First-principles data

When κ-Mo4Hf9Si is calculated with DFT-r2SCAN, the shear modulus is 63.0 GPa, the Young's modulus is 165 GPa, the Poisson coefficient is 0.31, the ρ is 12 g/cm^3, the bulk modulus −V(∂P/∂V) is 144 GPa and the universal anisotropy index (5G_V/GR + KV/KR − 6) is 0.12. We ran DFT-r2SCAN on ScMg2Zr (space group P4mm) and found that its shear modulus is 39.5 GPa, its Young's modulus is 96.0 GPa, its Poisson coefficient is 0.21, its ρ is 3.31 g/cm^3, its bulk modulus −V(∂P/∂V) is 55.9 GPa and its universal anisotropy index (5G_V/GR + KV/KR − 6) is 1.5. When Rb2KCrF6 (space group Fm-3m) is calculated with r2SCAN+U, the shear modulus is 19.1 GPa, the Young's modulus is 49.9 GPa, the Poisson coefficient is 0.31, the ρ is 3.65 g/cm^3, the bulk modulus −V(∂P/∂V) is 43.1 GPa and the universal anisotropy index (5G_V/GR + KV/KR − 6) is 2.4. When Al4Ba7Sb9 (space group Pmmn, No. 59) is calculated with r2SCAN+rVV10, the shear modulus is 17.4 GPa, the Young's modulus is 44.8 GPa, the Poisson coefficient is 0.29, the ρ is 5.09 g/cm^3, the bulk modulus −V(∂P/∂V) is 34.3 GPa and the universal anisotropy index (5G_V/GR + KV/KR − 6) is 0.85. As measured, Al4Ba7Sb9 (Pmmn) has a density of 5.14 g/cm³ (orthorhombic, calculated from the unit cell, X-ray diffraction). We ran DFT-r2SCAN on Y3RhPt2In3 (space group P-62m) and found that its shear modulus is 32.1 GPa, its Young's modulus is 87.5 GPa, its Poisson coefficient is 0.36, its ρ is 9.48 g/cm^3, its bulk modulus −V(∂P/∂V) is 107 GPa and its universal anisotropy index (5G_V/GR + KV/KR − 6) is 0.83. We ran DFT-r2SCAN on Ru7Hf4As6 (space group Im-3m, No. 229) and found that its shear modulus is 91.3 GPa, its Young's modulus is 240 GPa, its Poisson coefficient is 0.31, its ρ is 11.7 g/cm^3, its bulk modulus −V(∂P/∂V) is 212 GPa and its universal anisotropy index (5G_V/GR + KV/KR − 6) is 0.00. We ran DFT-r2SCAN on Ba4Pd3Pt (space group Pmm2) and found that its shear modulus is 15.4 GPa, its Young's modulus is 40.5 GPa, its Poisson coefficient is 0.31, its ρ is 7.28 g/cm^3, its bulk modulus −V(∂P/∂V) is 36.4 GPa and its universal anisotropy index (5G_V/GR + KV/KR − 6) is 0.25. When ZrHf3N (space group Pm-3m, No. 221) is calculated with DFT-r2SCAN, the shear modulus is 81.1 GPa, the Young's modulus is 206 GPa, the Poisson coefficient is 0.27, the ρ is 11.6 g/cm^3, the bulk modulus −V(∂P/∂V) is 149 GPa and the universal anisotropy index (5G_V/GR + KV/KR − 6) is 0.33. We ran DFT-r2SCAN on GaAlAsP (space group R3m) and found that its shear modulus is 50.0 GPa, its Young's modulus is 124 GPa, its Poisson coefficient is 0.24, its ρ is 3.90 g/cm^3, its bulk modulus −V(∂P/∂V) is 80.6 GPa and its universal anisotropy index (5G_V/GR + KV/KR − 6) is 0.45. We ran DFT-r2SCAN on Sr5O4 (space group I4/m, No. 87) and found that its shear modulus is 44.4 GPa, its Young's modulus is 109 GPa, its Poisson coefficient is 0.23, its ρ is 4.60 g/cm^3, its bulk modulus −V(∂P/∂V) is 67.5 GPa and its universal anisotropy index (5G_V/GR + KV/KR − 6) is 0.06. We ran DFT-r2SCAN on Sn2Ag2Mg2La (space group R-3m, No. 166) and found that its shear modulus is 33.4 GPa, its Young's modulus is 85.6 GPa, its Poisson coefficient is 0.28, its ρ is 6.54 g/cm^3, its bulk modulus −V(∂P/∂V) is 64.3 GPa and its universal anisotropy index (5G_V/GR + KV/KR − 6) is 2.7. We ran r2SCAN+rVV10 on BaTeS3 (space group Pnma) and found that its shear modulus is 17.2 GPa, its Young's modulus is 43.5 GPa, its Poisson coefficient is 0.27, its ρ is 4.25 g/cm^3, its bulk modulus −V(∂P/∂V) is 30.8 GPa and its universal anisotropy index (5G_V/GR + KV/KR − 6) is 0.65. We ran DFT-r2SCAN on InTb3S6 (space group Pnnm, No. 58) and found that its shear modulus is 42.2 GPa, its Young's modulus is 109 GPa, its Poisson coefficient is 0.29, its ρ is 6.05 g/cm^3, its bulk modulus −V(∂P/∂V) is 86.7 GPa and its universal anisotropy index (5G_V/GR + KV/KR − 6) is 0.10. We ran r2SCAN+U on Sr3Ni2O6 (space group R-3c) and found that its shear modulus is 72.4 GPa, its Young's modulus is 183 GPa, its Poisson coefficient is 0.26, its ρ is 5.65 g/cm^3, its bulk modulus −V(∂P/∂V) is 128 GPa and its universal anisotropy index (5G_V/GR + KV/KR − 6) is 0.19. When La2Ag2SnSi (space group P3m1) is calculated with DFT-r2SCAN, the shear modulus is 37.2 GPa, the Young's modulus is 94.7 GPa, the Poisson coefficient is 0.27, the ρ is 7.00 g/cm^3, the bulk modulus −V(∂P/∂V) is 64.4 GPa and the universal anisotropy index (5G_V/GR + KV/KR − 6) is 0.59. We ran DFT-r2SCAN on TiW4Si10 (space group I4/mmm) and found that its shear modulus is 187 GPa, its Young's modulus is 434 GPa, its Poisson coefficient is 0.16, its ρ is 8.72 g/cm^3, its bulk modulus −V(∂P/∂V) is 213 GPa and its universal anisotropy index (5G_V/GR + KV/KR − 6) is 0.22. When La6TeSe2S3 (space group C2/m) is calculated with r2SCAN+rVV10, the shear modulus is 38.3 GPa, the Young's modulus is 98.5 GPa, the Poisson coefficient is 0.29, the ρ is 6.10 g/cm^3, the bulk modulus −V(∂P/∂V) is 76.6 GPa and the universal anisotropy index (5G_V/GR + KV/KR − 6) is 2.5. We ran r2SCAN+rVV10 on C2H8Ag2ClN5O3S2 (space group P-1) and found that its shear modulus is 7.3 GPa, its Young's modulus is 19.5 GPa, its Poisson coefficient is 0.34, its ρ is 2.87 g/cm^3, its bulk modulus −V(∂P/∂V) is 17.5 GPa and its universal anisotropy index (5G_V/GR + KV/KR − 6) is 2.5. We ran DFT-r2SCAN on yavapaiite-type SrGeP2O8 (space group C2/m, No. 12) and found that its shear modulus is 60.3 GPa, its Young's modulus is 147 GPa, its Poisson coefficient is 0.22, its ρ is 3.97 g/cm^3, its bulk modulus −V(∂P/∂V) is 76.4 GPa and its universal anisotropy index (5G_V/GR + KV/KR − 6) is 0.79. We ran r2SCAN+rVV10 on La4SiSb2 (space group I-42d, No. 122) and found that its shear modulus is 29.4 GPa, its Young's modulus is 74.1 GPa, its Poisson coefficient is 0.26, its ρ is 6.28 g/cm^3, its bulk modulus −V(∂P/∂V) is 50.8 GPa and its universal anisotropy index (5G_V/GR + KV/KR − 6) is 0.26. When IrPdP (space group P4/nmm) is calculated with DFT-r2SCAN, the shear modulus is 63.1 GPa, the Young's modulus is 170 GPa, the Poisson coefficient is 0.35, the ρ is 12.3 g/cm^3, the bulk modulus −V(∂P/∂V) is 186 GPa and the universal anisotropy index (5G_V/GR + KV/KR − 6) is 1.7. We ran DFT-r2SCAN on Ba4Au3Ge20 (space group Pm-3n) and found that its shear modulus is 30.3 GPa, its Young's modulus is 78.9 GPa, its Poisson coefficient is 0.30, its ρ is 6.76 g/cm^3, its bulk modulus −V(∂P/∂V) is 65.9 GPa and its universal anisotropy index (5G_V/GR + KV/KR − 6) is 0.15. Experiment gives it a Young's modulus of 70 GPa (298 K, resonant ultrasound spectroscopy) and a Poisson's ratio of 0.26 (298 K, resonant ultrasound spectroscopy). We ran DFT-r2SCAN on FeNb4Si3 (space group I4/mcm, No. 140) and found that its shear modulus is 102 GPa, its Young's modulus is 261 GPa, its Poisson coefficient is 0.28, its ρ is 7.04 g/cm^3, its bulk modulus −V(∂P/∂V) is 196 GPa and its universal anisotropy index (5G_V/GR + KV/KR − 6) is 0.51. We ran DFT-r2SCAN on PdTeO4 (space group Pbcn) and found that its shear modulus is 72.7 GPa, its Young's modulus is 190 GPa, its Poisson coefficient is 0.31, its ρ is 6.86 g/cm^3, its bulk modulus −V(∂P/∂V) is 164 GPa and its universal anisotropy index (5G_V/GR + KV/KR − 6) is 0.61. When CaWF5 (space group C2/c) is calculated with r2SCAN+U, the shear modulus is 22.2 GPa, the Young's modulus is 60.4 GPa, the Poisson coefficient is 0.36, the ρ is 4.74 g/cm^3, the bulk modulus −V(∂P/∂V) is 67.8 GPa and the universal anisotropy index (5G_V/GR + KV/KR − 6) is 20. We ran DFT-r2SCAN on AgPt2Pd4 (space group R-3m, No. 166) and found that its shear modulus is 56.7 GPa, its Young's modulus is 155 GPa, its Poisson coefficient is 0.36, its ρ is 14.3 g/cm^3, its bulk modulus −V(∂P/∂V) is 191 GPa and its universal anisotropy index (5G_V/GR + KV/KR − 6) is 1.1. When Ga5Pd2Y4 (space group P2/m, No. 10) is calculated with DFT-r2SCAN, the shear modulus is 34.5 GPa, the Young's modulus is 90.3 GPa, the Poisson coefficient is 0.31, the ρ is 6.53 g/cm^3, the bulk modulus −V(∂P/∂V) is 76.2 GPa and the universal anisotropy index (5G_V/GR + KV/KR − 6) is 0.67. When AuCu2Mg8 (space group C2/m, No. 12) is calculated with DFT-r2SCAN, the shear modulus is 26.5 GPa, the Young's modulus is 68.5 GPa, the Poisson coefficient is 0.29, the ρ is 4.15 g/cm^3, the bulk modulus −V(∂P/∂V) is 53.1 GPa and the universal anisotropy index (5G_V/GR + KV/KR − 6) is 0.91. We ran DFT-r2SCAN on Al2Ga4O9 (space group P-3c1, No. 165) and found that its shear modulus is 119 GPa, its Young's modulus is 308 GPa, its Poisson coefficient is 0.29, its ρ is 5.70 g/cm^3, its bulk modulus −V(∂P/∂V) is 241 GPa and its universal anisotropy index (5G_V/GR + KV/KR − 6) is 0.29. We ran DFT-r2SCAN on RhMoZrHf (space group P4mm, No. 99) and found that its shear modulus is 53.6 GPa, its Young's modulus is 146 GPa, its Poisson coefficient is 0.36, its ρ is 10.9 g/cm^3, its bulk modulus −V(∂P/∂V) is 174 GPa and its universal anisotropy index (5G_V/GR + KV/KR − 6) is 0.89. When ZnRu4Hf3 (space group P4/mmm, No. 123) is calculated with DFT-r2SCAN, the shear modulus is 101 GPa, the Young's modulus is 261 GPa, the Poisson coefficient is 0.29, the ρ is 13.1 g/cm^3, the bulk modulus −V(∂P/∂V) is 207 GPa and the universal anisotropy index (5G_V/GR + KV/KR − 6) is 0.21. When GaInCa2F8 (space group P2/m, No. 10) is calculated with DFT-r2SCAN, the shear modulus is 13.3 GPa, the Young's modulus is 36.9 GPa, the Poisson coefficient is 0.39, the ρ is 3.74 g/cm^3, the bulk modulus −V(∂P/∂V) is 50.6 GPa and the universal anisotropy index (5G_V/GR + KV/KR − 6) is 28.